PBE+D3(BJ) predicts that ordered Al0.5Ga0.5B5N5As in No. 1 (remark: doubtful: it relaxed to a cell whose proportions differ from the given one's by over 8%) has a highest zone-centre vibration of the computed cell of 1395 cm⁻¹ and an energy of mixing from AlB5N5As and GaB5N5As in the Cm structure of -4.859 meV/atom.
PBE predicts that ordered Ba0.25Sr0.75SnO3 in No. 111 has a highest zone-centre vibration of the computed cell of 703.2 cm⁻¹.